{"formula": "PtBiSe", "sg": "P213, #198", "case": "after r2SCAN structural relaxation", "xc": "LAK", "ballistic conductance per unit area across the (001) plane [×10¹⁵ S/m²]": 0.357, "ballistic conductance per unit area across the (110) plane [×10¹⁵ S/m²]": 0.332, "ballistic conductance per unit area across the (111) plane [×10¹⁵ S/m²]": 0.341}
{"formula": "freestanding HfO2 membrane with (110) faces and 8 cation layers, derived from the polar oIII polymorph (Pca2_1)", "case": "bare slab, in-plane cell relaxed, areas taken before relaxation, polar axis [001]", "xc": "r2SCAN+rVV10", "remark": "not checked against measurements; the k-mesh can miss a band edge", "depth of the bulk conduction band minimum below the mean vacuum level of the two faces [eV]": 1.31}
{"formula": "reaction Ti(N(CH3)2)* → Ti(CH3NCH2)* + H* on Si-terminated C49-TiSi2(021) (axes a < c < b)", "xc": "harmonic transition-state theory on rev-vdW-DF2", "remark": "this method missed its lab check on barriers; the barrier may be too low, as DFT didn't follow the whole path", "base-10 logarithm of the forward reaction rate constant in s⁻¹ at 200 °C": 3.2, "base-10 logarithm of the forward reaction rate constant in s⁻¹ at 300 °C": 4.8, "base-10 logarithm of the forward reaction rate constant in s⁻¹ at 400 °C": 5.9, "log10(k_rev/s⁻¹) at 300 °C, per site at unit coverages": 6.4}
{"formula": "gaseous CH2SH⁻", "case": "anion of: sulfanylmethyl radical", "xc": "ωB97M-V//ωB97X-D3(BJ)", "spin multiplicity of the ground state": 1}
{"formula": "lone W adatom on the bare (010) face of NiSi (space group No. 62 in the Pnma setting, b shortest)", "xc": "RPBE", "remark": "the same calculation in r2SCAN+rVV10 missed its lab check on barriers; the thin slab distorts; the surface is metastable, as it has a lower form", "activation energy for adatom hopping along the easiest direction [eV]": 2.359}
{"formula": "amorphous InGaZnO4 generated with a cooling rate of 3 K/ps", "case": "Zn atom (neighbours O at 1.86, 1.92, 2.06 and 2.08 Å; nearest metal Ga at 2.83 Å; 4.13 Å from the defect) at interstitial H (charge 0; as H on metal; nearest metals In at 2.0 Å, Ga at 2.1 Å, Ga at 2.7 Å, Ga at 2.7 Å and In at 2.8 Å)", "xc": "HSE06 on r2SCAN geometries", "remark": "a learned potential made the glass; the structure isn't a minimum in HSE06; the isotropic part lacks core polarization; this form is never the stable one in HSE06", "a_iso(⁶⁷Zn) [MHz]": -0.2, "smallest-magnitude principal value of the ⁶⁷Zn hyperfine tensor [MHz]": -0.5, "intermediate-magnitude ⁶⁷Zn A-tensor principal component [MHz]": 1.2, "⁶⁷Zn hyperfine coupling Azz (largest-magnitude principal value) [MHz]": -1.3}
{"formula": "amorphous SiO2", "case": "one CO2 molecule, at one cell's bottleneck, in a ring of 8 Si and 8 O atoms, centred 2.31 Å from the nearest atom of the undisturbed glass, closest contact C to O 2.62 Å, at the transition state", "xc": "r2SCAN+rVV10", "remark": "a learned potential made the glass", "7th highest harmonic normal-mode frequency of the gas species with the glass network fixed [cm⁻¹]": 170, "8th highest harmonic normal-mode frequency of the gas species with the glass network fixed [cm⁻¹]": 140}
{"formula": "Cl atom elimination from RuOCl2 upon gas-phase electron capture to leave the RuOCl⁻ anion", "xc": "r2SCAN-D4//ωB97X-D3(BJ)", "remark": "not checked against measurements; a ground state's spin is unsure", "minimum energy thermochemically required for the reaction at 0 K [eV]": 1.29}
{"formula": "dissociation of adsorbed HCOOH into adsorbed COOH and H on Cl-precovered Mo(110) (8.9 Cl atoms per nm²)", "case": "slab cell with a surface area of 1.12 nm²", "xc": "rev-vdW-DF2", "remark": "this method missed its lab check on clean surfaces' barriers; the layer rearranges into a higher form than its reference, and a lower one may exist", "activation energy (Ea) relative to the adsorbed reactant state [eV]": 1.18, "reverse activation barrier from the separately adsorbed products [eV]": 1.04, "TS energy vs. gas-phase reactant [eV]": 0.94}
{"formula": "polar orthorhombic Hf0.5Zr0.5O2 (space group 29) with a cation-site Ce fraction of 6.25%", "case": "(001) thin film under -3% biaxial strain, one quasirandom Hf15Zr15Ce2O64 supercell", "xc": "DFT (PBEsol)", "remark": "not checked against measurements", "computed band gap (counting any defect levels) [eV]": 2.21}
{"formula": "hexagonal GaN", "case": "Sc-vacancy pair (ScGa–VN), total magnetic moment 1 μB for q = +2 and 0 μB for q = +1", "xc": "DD-r2SCAN + one-dimensional multiphonon theory with HSE06 coupling", "remark": "such values missed their lab check badly, and real capture can be far faster", "direct non-radiative multiphonon capture cross-section for holes at 300 K, defect initially in charge state +1 [cm²]": 7.3e-17}
{"formula": "Ta_Mo in MoSi2(112) (tetragonal, Si-terminated, site depth 5.0 Å)", "xc": "BEEF-vdW on rescaled rev-vdW-DF2 geometries", "remark": "the same calculation in rev-vdW-DF2 missed its lab check on pure metals", "substitutional formation energy E_form (Ta supplied by solid tantalum, Mo removed to solid molybdenum) [eV]": 0.56}
{"formula": "Pb3La5As", "sg": "P63/mcm, #193", "case": "after r2SCAN structural relaxation", "xc": "r2SCAN + SOC + Boltzmann transport with a constant mean free path", "remark": "not checked against measurements; its Fermi surface is small, so slight doping could change this greatly", "Δρ⊥/ρ0 (orbital, averaged over three axes, Bλ = 100 T·nm) [%]": 6.6, "Δρ⊥/ρ0 (orbital, averaged over three axes, Bλ = 1000 T·nm) [%]": 200, "relative resistivity change from orbital motion in a longitudinal magnetic field, averaged over three axes at Bℓ = 100 T nm [%]": 1.4, "relative resistivity change from orbital motion in a longitudinal magnetic field, averaged over three axes at Bℓ = 1000 T nm [%]": 16}
{"formula": "gas-phase reaction PtF6 → PtF5 + F", "xc": "a collision-limit estimate on PBE0-D3(BJ) with Lindemann falloff", "remark": "not checked against measurements; spin-orbit coupling is treated only roughly", "decadic logarithm of the maximum rate coefficient in s⁻¹ at 300 °C in 100 Pa of N2": -1.9}
{"formula": "aqueous-phase ligand substitution [Cu(H2O)6]²⁺ + C5H7O2⁻ → [Cu(C5H7O2)(H2O)4]⁺ + 2 H2O", "case": "ligand, in any protonation state: acetylacetonate", "xc": "ωB97M-V/SMD//B3LYP-D4 with no outer waters", "remark": "this method missed its lab check; the method's mean absolute error on like measurements is 8.1 log units", "decadic logarithm of the complexation constant at 25 °C": 20.0, "standard Gibbs free energy of reaction at 25 °C [kJ/mol]": -114.1}
{"formula": "Ni2Si", "sg": "Pnma, #62", "case": "V_Si–F complex", "xc": "r2SCAN meta-GGA", "remark": "not checked against measurements", "log10 of the vacancy concentration per host atom required to trap 50% of the F at 100 °C": -29.4, "log10 of the vacancy concentration per host atom required to trap 50% of the F at 400 °C": -16.9, "log10 of the vacancy concentration per host atom required to trap 50% of the F at 800 °C": -11.1}